Relaxed structures from a DFT study of these cases:
- Pd in place of one Ru atom in the top plane of the Ru(10-10) surface
- Pd in place of one Ru atom 0.7 Å below the Ru(10-10) surface
- Pd in place of one Ru atom 3.0 Å below the Ru(10-10) surface
- Pd in place of one Ru atom 4.6 Å below the Ru(10-10) surface

They can include metastable forms, forms that only their symmetry keeps from distorting, and reference structures, such as a clean host or a free molecule. Many lattices were held, and may come from another functional. Learned potentials proposed many of the starting structures, and made any amorphous part.

A slab (1 Pd and 59 Ru atoms), relaxed in rev-vdW-DF2 with the first 18 atoms held:
60
Lattice="8.127 0 0 0 8.5463 0 0 0 23.7" pbc="T T F"
Ru 1.355 1.068 5.5
Ru 4.064 1.068 5.5
Ru 6.772 1.068 5.5
Ru 1.355 5.341 5.5
Ru 4.064 5.341 5.5
Ru 6.772 5.341 5.5
Ru 0 3.205 6.282
Ru 2.709 3.205 6.282
Ru 5.418 3.205 6.282
Ru 0 7.478 6.282
Ru 2.709 7.478 6.282
Ru 5.418 7.478 6.282
Ru 0 1.068 7.846
Ru 2.709 1.068 7.846
Ru 5.418 1.068 7.846
Ru 0 5.341 7.846
Ru 2.709 5.341 7.846
Ru 5.418 5.341 7.846
Ru 1.355 3.205 8.594
Ru 4.064 3.205 8.594
Ru 6.772 3.205 8.594
Ru 1.354 7.478 8.592
Ru 4.061 7.478 8.595
Ru 6.775 7.478 8.595
Ru 1.355 1.063 10.179
Ru 4.064 1.07 10.181
Ru 6.772 1.07 10.181
Ru 1.355 5.346 10.179
Ru 4.064 5.339 10.181
Ru 6.772 5.339 10.181
Ru 0.001 3.205 10.949
Ru 2.708 3.205 10.949
Ru 5.418 3.205 10.956
Ru 2.717 7.478 10.964
Ru 5.418 7.478 10.952
Ru 8.119 7.478 10.964
Ru 2.715 1.071 12.539
Ru 5.418 1.061 12.545
Ru 8.122 1.071 12.539
Ru 2.715 5.338 12.539
Ru 5.418 5.348 12.545
Ru 8.122 5.338 12.539
Ru 1.355 3.205 13.296
Ru 4.066 3.204 13.298
Ru 6.771 3.204 13.298
Ru 1.355 7.478 13.303
Ru 4.058 7.478 13.29
Ru 6.778 7.477 13.291
Ru 1.355 1.084 14.857
Ru 4.052 1.088 14.858
Ru 6.785 1.088 14.858
Ru 1.355 5.325 14.857
Ru 4.052 5.321 14.858
Ru 6.785 5.321 14.858
Ru 0.004 3.204 15.546
Ru 2.706 3.204 15.546
Ru 5.419 3.204 15.535
Ru 0.027 7.478 15.528
Ru 2.683 7.478 15.528
Pd 5.419 7.477 15.655

A slab (1 Pd and 59 Ru atoms), relaxed in rev-vdW-DF2 with the first 18 atoms held:
60
Lattice="8.127 0 0 0 8.5463 0 0 0 23.7" pbc="T T F"
Ru 1.355 1.068 5.5
Ru 4.064 1.068 5.5
Ru 6.772 1.068 5.5
Ru 1.355 5.341 5.5
Ru 4.064 5.341 5.5
Ru 6.772 5.341 5.5
Ru 0 3.205 6.282
Ru 2.709 3.205 6.282
Ru 5.418 3.205 6.282
Ru 0 7.478 6.282
Ru 2.709 7.478 6.282
Ru 5.418 7.478 6.282
Ru 0 1.068 7.846
Ru 2.709 1.068 7.846
Ru 5.418 1.068 7.846
Ru 0 5.341 7.846
Ru 2.709 5.341 7.846
Ru 5.418 5.341 7.846
Ru 1.354 3.206 8.592
Ru 4.064 3.203 8.598
Ru 6.772 3.203 8.598
Ru 1.355 7.478 8.592
Ru 4.064 7.48 8.598
Ru 6.772 7.48 8.598
Ru 1.355 1.069 10.176
Ru 4.053 1.069 10.196
Ru 6.783 1.069 10.196
Ru 1.355 5.342 10.179
Ru 4.062 5.342 10.181
Ru 6.774 5.342 10.181
Ru 5.418 3.204 10.949
Ru 5.418 7.48 10.949
Ru 0.004 3.209 10.95
Ru 2.706 3.209 10.95
Ru 0.003 7.475 10.95
Ru 2.706 7.475 10.951
Ru 2.711 1.069 12.525
Ru 8.126 1.069 12.525
Ru 0.004 5.342 12.541
Ru 2.706 5.342 12.541
Ru 5.419 5.342 12.531
Ru 5.418 1.069 12.55
Ru 1.355 3.213 13.32
Ru 4.061 3.21 13.299
Ru 6.776 3.21 13.298
Ru 1.354 7.472 13.32
Ru 4.061 7.474 13.299
Ru 6.775 7.475 13.299
Ru 4.078 1.07 14.854
Ru 6.758 1.069 14.854
Ru 1.356 5.343 14.852
Ru 4.085 5.343 14.868
Ru 6.753 5.343 14.867
Pd 1.354 1.069 14.984
Ru 5.419 3.201 15.542
Ru 2.75 3.262 15.544
Ru 8.087 3.263 15.544
Ru 2.75 7.423 15.544
Ru 8.087 7.423 15.544
Ru 5.419 7.485 15.543

A slab (1 Pd and 59 Ru atoms), relaxed in rev-vdW-DF2 with the first 18 atoms held:
60
Lattice="8.127 0 0 0 8.5463 0 0 0 23.7" pbc="T T F"
Ru 1.355 1.068 5.5
Ru 4.064 1.068 5.5
Ru 6.772 1.068 5.5
Ru 1.355 5.341 5.5
Ru 4.064 5.341 5.5
Ru 6.772 5.341 5.5
Ru 0 3.205 6.282
Ru 2.709 3.205 6.282
Ru 5.418 3.205 6.282
Ru 0 7.478 6.282
Ru 2.709 7.478 6.282
Ru 5.418 7.478 6.282
Ru 0 1.068 7.846
Ru 2.709 1.068 7.846
Ru 5.418 1.068 7.846
Ru 0 5.341 7.846
Ru 2.709 5.341 7.846
Ru 5.418 5.341 7.846
Ru 1.358 3.207 8.592
Ru 4.063 3.206 8.596
Ru 6.769 3.207 8.592
Ru 1.358 7.476 8.591
Ru 4.063 7.477 8.596
Ru 6.769 7.476 8.591
Ru 1.358 1.068 10.164
Ru 4.063 1.068 10.18
Ru 6.769 1.068 10.164
Ru 1.36 5.341 10.176
Ru 4.063 5.342 10.182
Ru 6.767 5.341 10.176
Ru 0 3.234 10.943
Ru 0 7.449 10.942
Ru 2.708 3.205 10.957
Ru 5.419 3.205 10.957
Ru 2.708 7.478 10.957
Ru 5.419 7.478 10.957
Pd 0 1.068 12.53
Ru 0 5.341 12.54
Ru 2.712 5.341 12.541
Ru 5.415 5.341 12.542
Ru 2.737 1.068 12.554
Ru 5.39 1.068 12.554
Ru 1.367 3.233 13.315
Ru 4.064 3.213 13.313
Ru 6.76 3.234 13.315
Ru 1.367 7.449 13.315
Ru 6.76 7.449 13.315
Ru 4.064 7.469 13.313
Ru 1.368 1.068 14.89
Ru 4.064 1.068 14.865
Ru 6.759 1.068 14.89
Ru 1.358 5.341 14.863
Ru 4.064 5.341 14.876
Ru 6.769 5.341 14.863
Ru 0 3.208 15.538
Ru 0 7.475 15.538
Ru 2.701 3.202 15.552
Ru 5.426 3.202 15.552
Ru 2.701 7.481 15.552
Ru 5.426 7.481 15.552

A slab (1 Pd and 59 Ru atoms), relaxed in rev-vdW-DF2 with the first 18 atoms held:
60
Lattice="8.127 0 0 0 8.5463 0 0 0 23.7" pbc="T T F"
Ru 1.355 1.068 5.5
Ru 4.064 1.068 5.5
Ru 6.772 1.068 5.5
Ru 1.355 5.341 5.5
Ru 4.064 5.341 5.5
Ru 6.772 5.341 5.5
Ru 0 3.205 6.282
Ru 2.709 3.205 6.282
Ru 5.418 3.205 6.282
Ru 0 7.478 6.282
Ru 2.709 7.478 6.282
Ru 5.418 7.478 6.282
Ru 0 1.068 7.846
Ru 2.709 1.068 7.846
Ru 5.418 1.068 7.846
Ru 0 5.341 7.846
Ru 2.709 5.341 7.846
Ru 5.418 5.341 7.846
Ru 1.355 3.205 8.592
Ru 4.063 3.205 8.593
Ru 6.771 3.205 8.592
Ru 1.363 7.478 8.577
Ru 4.064 7.478 8.597
Ru 6.764 7.478 8.577
Ru 1.364 1.098 10.178
Ru 4.064 1.076 10.18
Ru 6.763 1.098 10.178
Ru 1.364 5.312 10.178
Ru 4.064 5.334 10.18
Ru 6.763 5.311 10.178
Pd 0 7.478 10.95
Ru 2.738 7.478 10.949
Ru 5.389 7.478 10.949
Ru 0 3.205 10.958
Ru 2.713 3.205 10.959
Ru 5.414 3.205 10.959
Ru 2.709 1.071 12.545
Ru 5.419 1.071 12.545
Ru 2.709 5.339 12.545
Ru 5.419 5.339 12.545
Ru 0 1.096 12.555
Ru 0 5.314 12.555
Ru 1.358 3.205 13.32
Ru 4.064 3.205 13.312
Ru 6.769 3.205 13.32
Ru 1.368 7.478 13.328
Ru 4.064 7.478 13.311
Ru 6.76 7.478 13.329
Ru 1.355 1.073 14.87
Ru 4.064 1.075 14.866
Ru 6.773 1.073 14.87
Ru 1.355 5.338 14.87
Ru 4.064 5.335 14.866
Ru 6.773 5.337 14.87
Ru 0.001 7.479 15.546
Ru 2.699 7.479 15.536
Ru 5.429 7.478 15.536
Ru 0.001 3.205 15.556
Ru 2.71 3.206 15.557
Ru 5.418 3.205 15.558
